{"formula": "Co4Pd", "sg": "R-3m", "case": "(10-11) surface, 6.6 Å film", "xc": "optPBE-vdW", "remark": "doubtful: it includes the strain energy of another functional's geometry", "surface energy σ [J m⁻²]": 2.17}
{"formula": "RuCoNi2Al4", "sg": "P4/mmm", "case": "neutral antisite Al on the Co sublattice, 32 atoms per supercell", "xc": "r²SCAN", "average outward relaxation of the first-neighbor shell around the defect [Å]": 0.086, "max. displacement of host atoms [Å]": 0.087}
{"formula": "Pd2GeO6", "sg": "C2/m", "xc": "r2SCAN+D3(BJ)-ATM", "harmonic mean of the directional hole effective masses [m_0]": 2.509}
{"formula": "HfZrS3Se", "sg": "C2/m", "case": "two-dimensional (2D) nanosheet, 1 monolayer", "xc": "HSE06+D3", "cleavage energy E_cl [J m⁻²]": 0.24}
{"formula": "NiBiTe", "sg": "P3m1", "case": "P substituting for Bi, 1 in 9", "xc": "r²SCAN", "substitutional energy [eV]": 0.21}
{"formula": "ScAuIn", "sg": "P-62m", "xc": "PBEsol", "remark": "without LO-TO splitting", "ω_max(Γ) [1/cm]": 211}
{"formula": "K2FeO6I", "sg": "Fm-3m", "case": "neutral O monovacancy, 40 atoms per supercell", "xc": "rVV10", "remark": "not the ground state; doubtful: the moment doesn't fit the electron count, so bands are partly filled on this k-mesh", "calculated energy gap between occupied and unoccupied states [eV]": 0.000}
{"formula": "Sr2CaZn9", "sg": "C2/m", "case": "(100) surface, 4.5 Å film", "xc": "r²SCAN", "mean nearest-neighbour (NN) spacing [Å]": 2.714, "film thickness (nucleus to nucleus) [Å]": 3.597, "shortest interatomic distance [Å]": 2.491}
{"formula": "Fe3Al4", "sg": "I4/mmm", "case": "(100) surface, 5.9 Å film", "xc": "r²SCAN", "remark": "doubtful: it includes the strain energy of another functional's geometry", "surface energy σ [J m⁻²]": 2.14}
{"formula": "TaNbSi", "sg": "Fmmm", "xc": "PBEsol", "bulk modulus B [GPa]": 215}
{"formula": "CdC2O4", "sg": "P21/c", "case": "B substituting for C, 1 in 8", "xc": "HSE06", "a-axis length [Å]": 6.013, "cell parameter along the b axis [Å]": 5.424, "lattice parameter c [Å]": 6.490, "avg. dopant–NN distance (2 neighbors) [Å]": 1.292, "volume change per atom [%]": 1.504}
{"formula": "orthorhombic CoSe2", "sg": "Pnnm", "case": "(010) surface, 11.4 Å film", "xc": "PET-OMat-S (machine-learned potential)", "surface energy σ [J m⁻²]": 0.36}
{"formula": "Co3Al2Si", "sg": "P4/mmm", "xc": "HISS", "calculated electronic band gap [eV]": 0.00}
{"formula": "Pb3O4", "sg": "Pbam", "case": "Se substituting for Pb (site 1 of 2), 1 in 12", "xc": "r²SCAN", "remark": "doubtful", "a-axis length [Å]": 6.998, "avg. dopant–NN distance (6 neighbors) [Å]": 2.275}
{"formula": "HfTaCN (11-20)", "sg": "R-3m", "case": "slab thickness = 7.9 Å", "xc": "HISS", "electronic density of states near the Fermi level (within about 0.2 eV) [states/eV per atom]": 0.374}
{"formula": "K3B6O10Br", "sg": "R3m", "case": "Sr substituting for K, 1 in 6", "xc": "PBEsol", "net spin magnetisation per cell [μ_B]": 1, "maximum local spin moment [μ_B]": 0.107}
{"formula": "Ba2SrS3", "sg": "P-3m1", "case": "La dopant on a Ba site, 1/18 substitution", "xc": "r2SCAN+D3(BJ)-ATM+SOC", "remark": "doubtful: it includes the strain energy of another functional's geometry", "substitutional energy [eV]": 0.20}
{"formula": "RbMgAuTe2", "sg": "C2/m", "case": "neutral antisite Rb on the Au sublattice, 30 atoms per supercell", "xc": "DD-RSH-CAM", "calculated widest band gap in the vicinity of the Fermi level [eV]": 2.988, "calculated energy gap between occupied and unoccupied states [eV]": 2.988}
{"formula": "Sc2Hf2Zr", "sg": "R-3m", "xc": "vdW-DF2", "electronic density of states near the Fermi level (within about 0.4 eV) [states/eV per atom]": 1.542}
{"formula": "rutile VO2", "case": "P dopant on an O site, 1/16 substitution", "xc": "HSE06", "remark": "doubtful: it includes the strain energy of another functional's geometry", "substitutional energy [eV]": 4.43}
{"formula": "FePtO3", "sg": "Cmmm", "xc": "r²SCAN", "calculated electronic band gap [eV]": 0.00}
{"formula": "NbVRu2 (110)", "sg": "P4/mmm", "case": "slab thickness = 4.1 Å", "xc": "HSE06", "E_vac − E_F [eV]": 4.50}
{"formula": "MoCr", "case": "(010) film, about 11 Å thick ({110} on the underlying cubic axes), with V for the outermost Cr", "xc": "PBEsol", "mean nearest-neighbour (NN) spacing [Å]": 2.547, "thickness between the outermost atoms [Å]": 8.595, "substituent–host nearest-neighbor distance in the film [Å]": 2.509}
{"formula": "CaRhBi2 (100)", "sg": "P4/nmm", "case": "slab thickness = 9.0 Å", "xc": "r2SCAN+SOC", "electronic density of states near the Fermi level (within about 0.2 eV) [states/eV per atom]": 0.395}
{"formula": "β-InSe", "sg": "P63/mmc", "case": "Al substituting for Se, 1 in 16", "xc": "r2SCAN+D3(BJ)", "remark": "doubtful: the moment doesn't fit the electron count, so bands are partly filled on this k-mesh", "net spin magnetisation per cell [μ_B]": 0.778, "maximum local spin moment [μ_B]": 0.162}
{"formula": "MgHgZnS3 (010)", "sg": "Imm2", "case": "slab thickness = 6.0 Å", "xc": "PBEsol", "ionisation energy [eV]": 5.63}
{"formula": "LaCu2F8", "sg": "I422", "xc": "HSE06", "remark": "doubtful: the run may have ended in a false, metastable or unconverged electronic or spin state", "electronic density of states near the Fermi level (within about 0.4 eV) [states/eV per atom]": 0.239, "spin polarization around the Fermi energy [%]": 100, "maximum local spin moment [μ_B]": 0.511}
{"formula": "LaAg2Sn", "sg": "P6_3/mmc", "case": "Ge dopant on a Sn site, 1/8 substitution", "xc": "MACE-MPA-0 (machine-learned potential)", "substitutional energy [eV]": 0.50}
{"formula": "NaCl-type ThN (001)", "case": "slab thickness = 12.8 Å", "xc": "HSE06", "E_vac − E_F [eV]": 1.71, "experiment": "ThN (Fm-3m): work function = 3.1 eV"}
{"formula": "CaPtAl", "sg": "Pnma", "case": "(100) surface, 10.6 Å film", "xc": "HSE06", "remark": "doubtful: it includes the strain energy of another functional's geometry", "surface energy σ [J m⁻²]": 1.24}
{"formula": "V2Pd5 (001)", "sg": "C2/c", "case": "slab thickness = 10.5 Å", "xc": "r²SCAN", "electronic density of states near the Fermi level (within about 0.2 eV) [states/eV per atom]": 0.788, "spin polarization around the Fermi energy [%]": 36.71, "maximum local spin moment [μ_B]": 2.071}
{"formula": "Ti2NbPd", "sg": "P4/mmm", "xc": "HSE06", "remark": "doubtful: it includes the strain energy of another functional's geometry", "ΔH_f [eV/atom]": -0.35}